Calculated properties

Compound & Symmetry & System & Theory & Remark & Result \\
\hline
molybdenite (molybdenum disulfide) & No. 194 & H-on-S substitution & DD-RSH-CAM & this charge state isn't settled & H–Mo nearest-neighbour bond length for charge -2 1.98 Å; displacement of H from the lattice site in charge state -2 0.66 Å \\
2H-MoSe2 & P63/mmc & interstitial H & DD-RSH-CAM & - & H–Mo nearest-neighbour bond length for charge 0 1.82 Å; H–Mo nearest-neighbour bond length for charge -1 1.78 Å \\